First-principles data

Compound; Symmetry; Functional; Remark; net magnetization [Bohr magnetons per atom]
TaMoFe4; F-43m; r²SCAN; -; 1.62
BaWC2; #129; r2SCAN+rVV10; -; 0.00
ScInHfS5; R3m; r2SCAN+rVV10; -; 0.00
TaGaC; #129; r²SCAN; -; 0.00
ThSi; #63; r²SCAN; -; 0.00
MnIrO4; #65; r2SCAN+U; -; 0.35
CuHfTaTe5; P-1; r2SCAN+rVV10; -; 0.00
Pt3RhO5; #62; r²SCAN; -; 0.00
CaVO2; #227; r²SCAN; -; 0.00
Cr3BO6; #62; r2SCAN+U; the magnetic order is undecided; 0.00
Na2Mn3O4; #164; r2SCAN+U; -; 0.00
La2Zn2BN3; #71; r²SCAN; -; 0.00
BiV3O6; Cc; r2SCAN+U+rVV10; -; 0.00
Ba4CuAlSb4; #23; r2SCAN+rVV10; -; 0.00
alpha-GeSe; -; r2SCAN+rVV10; -; 0.00
Ba2LaBiNi2Ru2O12; #148; r²SCAN; -; 0.30